## amorphous In-Ga oxide (In:Ga = 2:1), O atom (bonded to 3 In and 1 Ga; 2.83 Å from the defect) at an O vacancy (charge 0; the missing O was bonded to 2 In and 1 Ga; nearest metals Ga at 1.7 Å, In at 1.9 Å, In at 2.4 Å, In at 3.0 Å and Ga at 3.1 Å)
r2SCAN results
remark: not checked against measurements; a learned potential made the glass; with the core hole its sign may differ
O 1s BE shift (initial state only) vs. mean O BE of the defect-free film: 0.12 eV
O 1s binding energy shift in the initial-state approximation, relative to the same atom without the defect: -0.05 eV